{"compound": "ordered In0.2Ga0.6Al0.2P", "space_group": "Imm2, no. 44", "method": "PBEsol", "remark": "doubtful", "average high-frequency dielectric constant": 10.31, "orientation-averaged phonon thermal conductivity at room temperature [W/(m·K)]": 31.71, "average lattice thermal conductivity of the isotopically pure crystal at room temperature [W/(m·K)]": 32.57, "directionally averaged long-wavelength refractive index": 3.211}
{"compound": "Cs2SnBrCl3I2", "space_group": "Fmm2, no. 42", "system": "biaxially strained by +3% in the (100) plane, cell otherwise fixed", "method": "r²SCAN", "average high-frequency dielectric constant": 3.071, "directionally averaged long-wavelength refractive index": 1.752}